Calculated properties

Crystal; Space group; System; Method; Remark; K0 [GPa]
cubic NiP2; Pa-3, #205; -; DFT-r2SCAN; -; 156
Ta2CoAl3; R-3m, #166; -; EAM (force field); doubtful: it relaxed to a cell whose proportions differ from the given one's by over 8%; 126
InAl3AsSb3; Amm2, #38; -; PET-OMat-S (machine-learned potential); -; 49
BaZrP2; R-3m, #166; -; PET-OMat-S (machine-learned potential); -; 72
BaAgSbSe3; P21/m, #11; -; DFT-PBEsol; -; 40
TaVC2; Pmmn, #59; -; PET-OMAD-S (machine-learned potential); -; 289
Pb4CdTe5; R-3m, #166; -; PET-OMAD-S (machine-learned potential); -; 43
Cs5H3F2; C2/m, #12; -; PET-MAD-S 1.6 (machine-learned potential); -; 14
V6Mo3MnCr2; Cmmm; -; DFT-r2SCAN; -; 237
AgGa7; Fm-3m, #225; -; PET-OMat-S (machine-learned potential); -; 55
HgZnSn2Sb4; I-4; -; PET-OMat-S (machine-learned potential); -; 36
Mg5Pt3; Cmmm, #65; -; PET-OMat-S (machine-learned potential); -; 91
Rb2In2PbSn; P4mm, #99; -; DFT (LDA); -; 23
CsKH2; R3m; -; SevenNet-0 (machine-learned potential); -; 13
HfWPtS6; P3m1; -; rVV10; -; 47
V6Ge2P; P-62m; -; DFT-PBEsol; -; 197
Zr2GaN; R-3m; -; DFT-PBEsol; -; 154
CaIrP; P-6m2; -; PET-OMat-S (machine-learned potential); -; 103
ZrRuN; P4/nmm, #129; -; DFT-PBEsol; -; 270
Ga4AsPSb2; I-4; -; HSE12; -; 68
HgCd3STe3; P3m1; -; MACE-MPA-0 (machine-learned potential); -; 36
KLaSeTe; R3m, #160; -; DFT-PBEsol; -; 30
HfSiC2; P63mc, #186; -; PET-OMAD-S+D3(BJ) (machine-learned potential); -; 176
Zr2Ta5NbO12; P1, #1; -; SevenNet-0 (machine-learned potential); -; 113
MgRuO4Cl; C2/m, #12; -; SevenNet-l3i5 (machine-learned potential); -; 16
Ca4IrRhAg2N2; I4/mmm; -; DFT-PBEsol; -; 85
Cs3KAu2P2; Pm, #6; -; PET-OMat-S+D3(BJ) (machine-learned potential); -; 19
CaMgAgLa; F-43m, #216; -; DFT-PBEsol; -; 40
CrCo2; Immm, #71; -; PET-OMat-S (machine-learned potential); -; 197
CdGaBiTe; R3m, #160; -; DFT-PBEsol; -; 41
marcasite FeTe2; Pnnm, #58; at 1.5 GPa; PET-OMAD-S (machine-learned potential); -; 109
LaRuBiO6; P312, #149; -; MACE-MPA-0 (machine-learned potential); -; 107